DFT results

substitutional defect Ir_Mo in an unsupported 2H-MoSe2 sheet one monolayer thick by HSE06 (remark: may be a broken-symmetry spin state; such sites, shapes and spins missed their lab check) => total magnetic moment (spin only) in charge state -1 0.0 Bohr magnetons, total magnetic moment (spin only) in charge state -2 1 Bohr magnetons
Cu in place of one Zr atom 1.1 Å below the Si-terminated ZrSi2(021) surface, axes c < a < b by RPBE on rescaled rev-vdW-DF2 geometries (remark: the same calculation in rev-vdW-DF2 missed its lab check on pure metals) => ΔE_sub (Cu from Cu(s), Zr to Zr(s)) 2.95 eV, E_segr from a like site at 4.6 Å depth to this site (negative if exothermic) -0.78 eV
the reaction HN(CH3)2* → N(CH3)2* + H* on Si-terminated C54-TiSi2(111) by optB88-vdW//rev-vdW-DF2 (remark: not checked against measurements) => ΔrE for separately adsorbed species -0.21 eV
non-crystalline InGaZnO4, Zn atom (neighbours O at 1.86, 1.91, 1.99 and 2.11 Å; nearest metal In at 2.97 Å; 2.72 Å from the defect) at interstitial H (charge 0; as H on metal; nearest metals Zn at 1.7 Å, Zn at 2.7 Å, Zn at 2.8 Å, Ga at 2.9 Å and Zn at 3.0 Å) by r²SCAN (remark: a learned potential made the glass; this form is never the stable one in HSE06) => spin-up minus spin-down s-electron count in the atomic PAW sphere -0.002 electrons, np↑ − np↓ within the atomic PAW sphere -0.002 electrons, atomic d spin population ρd within the PAW radius 0.002 electrons
amorphous In-Ga-Zn oxide (In:Ga:Zn = 3:1:1), O atom (bonded to 3 In and 1 Ga; 2.70 Å from the defect) at an O vacancy holding one H (charge +1; as H on metal; the missing O was bonded to 3 In; nearest metals In at 2.1 Å, In at 2.1 Å, In at 2.1 Å, Ga at 3.5 Å and In at 3.8 Å) by LAK on r2SCAN geometries (remark: such values missed their lab check; a learned potential made the glass) => electric quadrupole coupling constant C_Q of the O-17 nucleus 2.21 MHz
AlMe3 adsorbed on hydroxylated wurtzite ZnO(0001), with 5.6 bridging OH per nm², coverage 0.92 per nm², intact by ωB97M-V//r2SCAN+rVV10 (remark: not checked against measurements; partly dissociated, with a bond stretched by over 18%; the slab has an unscreened polarization field; counts from the monomer, though the vapour can be largely dimers; at best metastable, as a reacted form is lower in r2SCAN+rVV10; a bond of the surface opens) => ΔE_ads (negative means binding) -2.26 eV
oxygen vacancy with incorporated hydrogen near the interface between amorphous Al2O3 and the amorphous InGa3Zn2O8 beneath it, distance from interface 1 into the amorphous InGa3Zn2O8: 1.1 Å by HSE06 (remark: one site in one model; a lower structure may be missing; the passivant doesn't stay bonded at the defect; includes a wider rearrangement of the stack; not checked against measurements) => binding energy with respect to atomic H (positive = exothermic binding), q = +2 → +2 1.72 eV
polar orthorhombic (Pca21) Hf0.5Zr0.5O2 with Y on 3.12% of the cation sites and Ta on 3.12% of the cation sites, σ = 0, single SQS configuration, Hf15Zr15YTaO64 by HSE06 (remark: not checked against measurements) => unit-cell parameter a 5.261 Å, unit-cell dimension along the b axis 5.050 Å, c 5.078 Å
Zr(OEt)4 adsorbed on hydroxylated α-Al2O3(0001), with 15.3 bridging OH per nm², coverage 0.73 per nm², intact by RPBE-D3//r2SCAN+rVV10 (remark: not checked against measurements; counts from the monomer, though the vapour can be largely dimers) => ΔE_ads (negative means binding) -1.85 eV
extra Pd atom on the surface of free-standing pentagonal monolayer PdS2 by HSE06 (remark: a hybrid suits the metal reservoir poorly; not checked against measurements) => formation energy for charge state q = 0, with μ_Pd from face-centered cubic Pd 1.35 eV, ΔEf, neutral charge state, S-rich conditions 2.64 eV, ΔEf, neutral charge state, Pd-rich conditions 1.35 eV
isolated Ru adatom on a pseudomorphic Ni monolayer on Cu(100) by r2SCAN+rVV10 (remark: this method missed its lab check on metal adatoms; the adatom is metastable, as it's lower once it enters or rearranges the surface; the added element's arrangement is assumed) => adatom adsorption energy E_ads (gas-phase atom as zero, negative if bound) -5.248 eV
an extra Cu atom in amorphous SiO2, charge +1, mean over cells by r²SCAN (remark: a learned potential made the glass) => Bader charge of Cu at the transition state of migration 0.79 e, net spin moment at the migration saddle point 0 Bohr magnetons, nearest-neighbour distance of Cu at the migration saddle point 2.07 Å, strain energy of the glass at the transition state of migration 0.53 eV
hydrogen interstitial (H_i) in a-In-Ga-Zn-O with In:Ga:Zn = 3:2:1, 174-atom model no. 5, EF = E_CBM, chemical potential from ½H2 by DD-PBE0 (remark: a learned potential made the glass; the activation energy is too high, to judge by measurements) => E_f + Em (lowest formation energy, long-range migration barrier), q = +1 0.50 eV
W2N in I41/amd, randomly placed Al atoms on W sites, 12.0 per 100 lattice sites, or 18% of the W sites by LDA on PBEsol geometries => density of states at the Fermi level 0.41 states/(eV atom)
clean (0001) surface of β-Si3N4, surface N atom (bonded to 2 Si, and to C of the adsorbate; 0.4 Å below the adsorbate-free surface's top heavy atom) beside intact adsorbed RuCp2, surface coverage 0.67 nm⁻² by HSE06 ΔSCF on r2SCAN+rVV10 geometries (remark: its lab check passed, but had no case like this; the surface is metastable, as it has a lower form; partly dissociated, with a bond stretched by over 18%) => N 1s core-electron binding energy (CEBE) from the adsorbate-free substrate's vacuum level on a scale anchored to one measured line 403.12 eV, EB(N 1s) − EB(substrate N 1s) 0.47 eV
N dangling bond (backed by three Ga) near the interface of SiO2 on the polar faces of GaN, 0.8 Å into the GaN from interface 2, the N face, (000-1), of GaN against SiO2, total charge 0, reaction: N• + H2 → N-H + H by r2SCAN + transition-state theory with a kT/h prefactor (remark: one path at one site in one model; not checked against measurements) => decadic logarithm of the ZPVE-corrected rate constant of the reverse reaction in s⁻¹ at 125 °C 5.3, decadic logarithm of the ZPVE-corrected rate constant of the reverse reaction in s⁻¹ at 400 °C 8.6
hydroxylated monoclinic ZrO2(-111) facet bearing 4.5 bridging OH groups per square nanometer, reaction O-H* + Zr(NMe2)4 → O-Zr(NMe2)3* + HNMe2 (Zr(NMe2)4 = tetrakis(dimethylamido)zirconium) at a full inhibitor layer of (dimethylamino)trimethylsilane (bound by SiMe3(NMe2) + H* → SiC3H9* + C2H7N; 3.0 per nm²), 1.33 nm² periodic slab, gas held at 10 Pa by transition-state theory on optB88-vdW//r2SCAN+rVV10 (remark: not checked against measurements; a higher saddle may lie on the way; no saddle was found; the products lie above the transition state; with estimated vibrations) => log10(r_net / s⁻¹) per site at 150 °C, competing reactions neglected -41.2, log10(r_net / s⁻¹) per site at 250 °C, competing reactions neglected -34.7, log10(r_net / s⁻¹) per site at 350 °C, competing reactions neglected -30.3
clean Si(111)-2×2 with adatoms, band of the umbrella of SnH3 bonded to Si (one mode per cell) at the reacting site after the step SnH4(g) → SnH3* + H* (at an adatom and the nearest rest atom (bare Si and bare Si)), 1.5 nm² cell by rev-vdW-DF2 (remark: the product may have lower forms) => harmonic wavenumber 623 cm-1
[Hg(C2O4)(H2O)3] in water, square pyramidal, singlet, ligand bound by 2 carboxyl O; ligand, in any protonation state: oxalate by B3LYP-D4/C-PCM with 12 explicit outer waters => mean Hg–O_carboxyl distance 2.308 Å, average Hg–OH₂ bond length 2.381 Å, number of H-bonds donated by the solute to the outer waters 6, hydrogen-bond number NHB (donor: outer waters, acceptor: solute) 7
monoclinic HfO2 in P21/c, W on Hf's site next to a vacancy of O, in its lowest form at each charge by HSE06 (remark: not checked against measurements) => donor level (+1/0) above Ev 3.74 eV, dε(+1/0)/dP, referenced to the VBM 6 meV/GPa, d[EC − ε(+1/0)]/dP -6 meV/GPa
Co(CH2CHCH2)(CO)3 + AlCl3 → CoCl(CO)3 + Al(CH2CHCH2)Cl2 (gas-phase ligand exchange) by ωB97M-V//ωB97X-D3(BJ) (ωB97X-V for some structures) (remark: not checked against measurements) => relative enthalpy ΔH of the singlet TS in step 1 of 2 at 298 K (separated reactants as zero) -13.6 kJ mol⁻¹
C_i at the Σ9(114)[1-10] STGB in bcc W, GB doped with 1 C per 0.21 nm², tension along z (GB normal) at 0 K, εxx = εyy = 0, 34-site bicrystal, min. width 4.5 Å, inter-GB distance 13 Å, εzz referred to the undoped bicrystal length, σzz > 0 for tension by GGA-PBEsol => σn at ε = 0% -3.4 GPa, σn at ε = 3% 10.5 GPa, σn at ε = 6% 21.8 GPa, σn at ε = 9% 30.6 GPa, σn at ε = 12% 36.9 GPa, σn at ε = 15% 41.3 GPa
the gas-phase reaction SeH(SH) → Se + H2S by transition-state theory on PBE0-D3(BJ) (remark: not checked against measurements; the saddle lies below the separated products; the products need a change of spin) => base-10 logarithm of the high-pressure limiting rate constant (in s⁻¹) at 200 °C -4.3, base-10 logarithm of the high-pressure limiting rate constant (in s⁻¹) at 300 °C -1.2, base-10 logarithm of the high-pressure limiting rate constant (in s⁻¹) at 400 °C 0.9
indium arsenide in No. 216, [100] tensile deformation with full transverse and shear relaxation by r²SCAN => transverse strain ε⊥ orthogonal to [010] and the load under an applied tensile strain of 30% -7.1 %, transverse strain ε⊥ orthogonal to [010] and the load under an applied tensile strain of 32.5% -7.8 %, transverse strain ε⊥ orthogonal to [010] and the load under an applied tensile strain of 35% -8.6 %, transverse strain ε⊥ orthogonal to [010] and the load under an applied tensile strain of 37.5% -10.1 %